## rhombohedral Pb2ZrTiO6 (R3m, No. 160)
PBE+U results
remark: doubtful: it includes the strain energy of another functional's geometry
energy relative to the Pmm2 structure: -4.77 meV/atom

## orthorhombic Pb4SSe3 (Pmm2, No. 25), initial symmetry Pm
rev-vdW-DF2 results
energy relative to the Pmm2 structure: 0.00 meV/atom